r2SCAN+U+rVV10 gives Bi2FePdO6 (P1) a density of 8.84 g/cm³ and an energy relative to competing phases of 28 meV atom⁻¹.

r2SCAN+U predicts that NiAs-type MnO (P63/mmc) has a site magnetic moment (max.) of 4.23 μ_B, a magnetization of 0.00 T and an energy of the lowest non-ferromagnetic order relative to the ferromagnetic state of -130 meV per magnetic atom. When MnO (Fm-3m) is measured, the ordered moment is 5 μB (for Mn, neutron diffraction).

PBEsol+DMFT at 600 K with a fixed double counting, paramagnetic gives YMn2GeC (Cmcm) (double counting: fixed, bands: pbesol, kelvin: 600) a DMFT gap in the paramagnetic phase of 0.0 eV, a correlation-induced mass enhancement calculated with DMFT of 3.60, a γ per formula unit (DMFT) of 72.7 mJ/(mol K²), a maximum persistent local magnetic moment along one axis in the paramagnetic state (DMFT) of 1.70 μ_B and a maximum instantaneous local moment along a single axis (DMFT) of 2.51 μ_B.

GGA-PBEsol predicts that YCo2Cu (R-3m) has a shear modulus of elasticity of 50 GPa and a tensile modulus of 134 GPa.